crystal; space group; case; theory; V/N [Å³/atom]
Ba2CaZn3O3S3; R3; -; r²SCAN; 19.8
ordered Ga0.4Al0.2In0.4Sb; R3m; -; HSE; 31.4
CsAsH2; Cm; -; GGA-PBEsol; 23.3
HfRh2Pt; P4/mmm; -; HSE; 15.2
Hf2B; R3m; -; r²SCAN; 16.3
Mg4LaZn; P4/mmm; -; r²SCAN; 23.4
ordered SnS0.6Se0.4; R-3m; -; WC; 25.3
ordered Sr2Sb0.5As0.5; P4/mmm; -; PET-OMat-S (machine-learned potential); 37.3
LuAu2Si2; I4/mmm; -; LDA; 17.4
ordered Cs0.5K0.5MgSb; P4mm; -; GGA-PBEsol; 33.8
BaZrS3; C2/m; -; GGA-PBEsol; 24.7
ordered Mg0.5Zn0.5S; I-42d; uniaxial [110] strain of +2%; GGA-PBEsol; 21.0
NiCu3; Pmmm; -; EAM (force field); 11.6
PtGeSi; F-43m; -; MACE-MPA-0 (machine-learned potential); 17.1
LiCu2VS3Se; Cm; -; HSEsol; 21.7
BaMgPd2Zn2; P-3m1; -; GGA-PBEsol; 20.8